Calculations on a (0001)-oriented surface of LaAg₃Al₂ (P6/mmm) (outermost layer 3 Ag, subsurface LaAl₂) with DFT (r2SCAN) yield a work function of 4.37 eV. Calculations on a (100)-oriented surface of half-Heusler MgPtSb (outermost layer MgSb, subsurface Pt) with DFT (r2SCAN) yield a work function of 3.99 eV. With DFT (r2SCAN), we obtain for a (100)-oriented surface of Ba₂AgAu₃Zn₄ (P4̄m2) (outermost layer BaAu₂Zn₂, subsurface BaAgAuZn₂) a work function of 3.28 eV. Calculations on a (0001)-oriented surface of La₅Sb₃ (P6₃/mcm) (outermost layer La₃Sb₃, subsurface 2 La) with r2SCAN+rVV10 yield a work function of 3.04 eV. With DFT (r2SCAN), we obtain for a (103)-oriented surface of CaCo₂As₂ (I4/mmm) (outermost layer Co, subsurface As) a work function of 4.03 eV. Calculations on a (111)-oriented surface of C15 SrPd₂ (outermost layer Pd, subsurface Sr) with DFT (r2SCAN) yield a work function of 2.81 eV. With DFT (r2SCAN), we obtain for a (0001)-oriented surface of 4H-silver (P6₃/mmc) (outermost layer Ag, subsurface Ag) a work function of 4.36 eV. When Ag (Fm-3m) is measured, the work function is 4.7 eV (photoelectric). With DFT (r2SCAN), we obtain for a (101̄1)-oriented surface of SnNbS₂ (P6₃/mmc) (outermost layer S, subsurface S and Nb) a work function of 4.65 eV.